{"compound": "the gas-phase dissociative electron attachment e⁻ + TeO2Br2 → TeO2Br⁻ + Br", "method": "CCSD(T)//ωB97X-D3(BJ)", "remark": "not checked against measurements", "thermodynamic threshold energy at 0 K [eV]": -2.70}